DFT results

Q: What does r2SCAN give for CuGa (space group P213, cubic)?
A: The magnetic moment per atom is 0.00 μB/atom.

Q: What does optB86b-vdW give for rocksalt thallium chloride?
A: The E_f is -1.12 eV/atom.
Experimentally, TlCl (Pm-3m) has a formation enthalpy of -204.1 kJ/mol (298 K).

Task: estimate the r2SCAN+rVV10 result for KEuSnF6 (space group P-6, hexagonal).
Answer: V/N 14.1 A^3/atom

Task: estimate the r2SCAN+rVV10, averaged at 300 K result for TlAlS2 (space group I4/mcm, tetragonal).
Answer: ⟨m_h*⟩ 0.643 m₀